Computed values

formula  functional  remark  adsorption energy from the free atom (negative if bound) [eV]
isolated Co adatom on Cu(100) with 25% Ni in the top layer  RPBE  the same calculation in r2SCAN+rVV10 missed its lab check on metal adatoms; the added element's arrangement is assumed  -2.869